{"formula": "Ba1 Cl2 I2 Sr1", "sg": "R3m", "xc": "SevenNet-l3i5 (machine-learned potential)", "remark": "doubtful: the cell and its end members may not have kept one structure", "energy of mixing ΔE_mix (reference states: BaSrCl4 and BaSrI4, both in space group R-3m) [meV atom⁻¹]": 76.50}